DFT results

Calculations on Sn2CuAg5 (space group Pmm2) (biaxially strained by -1% in the (100) plane) with DFT (r2SCAN) yield a calculated band gap Eg of 0.00 eV. Calculations on NbAgLi2O4 (space group P-6m2) (under an applied pressure of 8 GPa) with DFT (PBE) yield an electronic DOS in a window of about ±0.2 eV centered on the Fermi energy of 0.196 states/eV per atom.